DFT results

monoclinic yttrium oxytungstate by r²SCAN => bulk modulus 165 GPa
Fe5Ge6Te6 (P-3m1, #164), j: 1.15, double counting: fixed, bands: r2scan, kelvin: 600 by r2SCAN+DMFT at 600 K with J = 1.15 eV and a fixed double counting => resistivity's change with a tenth of the assumed scattering rate 37 %, paramagnet's power factor at 600 K by DMFT 0.8 μW/(cm K²), paramagnet's electronic thermal conductivity at 600 K by DMFT 4.0 W/(m K)
LiNbO2 (P63/mmc) by DD-RSH-CAM with spin-orbit coupling => calculated band gap 2.5 eV
Mg2ZnS3 (I-4m2) by HSE06 => calculated least direct gap 3.99 eV, density 2.67 g/cm³, energy above competing phases 23 meV/atom
Zr10Co9CuSn2Bi8 (P-4) by r²SCAN => density 9.60 g/cm³, cohesive energy 4.70 eV/atom
PoTe5 (Cmcm, #63) by rev-vdW-DF2 => density 7.10 g/cm³, states at Fermi level 0.579 per eV per atom
LiTaO2 (P63/mmc, #194), temperature: 300 by Boltzmann equation in PET-MAD, on a structure that the potential relaxed and DFT didn't => share of the lattice thermal conductivity that is tunnelling between modes at 300 K by the Boltzmann equation in a learned potential 0.49 %, share of the heat-carrying phonons' scattering that is by four-phonon collisions at 300 K by the Boltzmann equation in a learned potential 10.5 %, free path beyond which half of the heat is carried at 300 K by the Boltzmann equation in a learned potential 34.2 nm, lattice thermal conductivity along a at 300 K by the Boltzmann equation in a learned potential 30.04 W/(m K), lattice thermal conductivity along b at 300 K by the Boltzmann equation in a learned potential 30.04 W/(m K), lattice thermal conductivity along c at 300 K by the Boltzmann equation in a learned potential 7.45 W/(m K)
PtCu3Ga4Al4 (P-43m, #215) by r²SCAN => volume 16 Å³ per atom
CdSn2GeSe4 (R3m, #160), gap: HSE06, wavelength: 589, thickness: 500 by r2SCAN with independent particles and HSE06's gap, at long wavelengths => long-wave refractive index by independent particles 3.88, long-wave birefringence by independent particles 0.157
molybdenum oxytetrafluoride (I4, #79), (110) surface by r²SCAN => surface energy 0.0 J/m²
Na3CrF6 (P21/c) by HSE06 => formation energy -3.0 eV per atom
ordered W0.75Mo0.25 (Fm-3m, #225) by r²SCAN => spin polarisation of the current, negative for the minority spin 0.00 %, lowest plasma frequency of any direction 7.18 eV, highest plasma frequency of any direction 7.18 eV, resistivity times mean free path 8.9 10⁻¹⁶ Ω m², resistivity times mean free path, along the best axis 8.9 10⁻¹⁶ Ω m², resistivity times mean free path, along the worst axis 8.9 10⁻¹⁶ Ω m²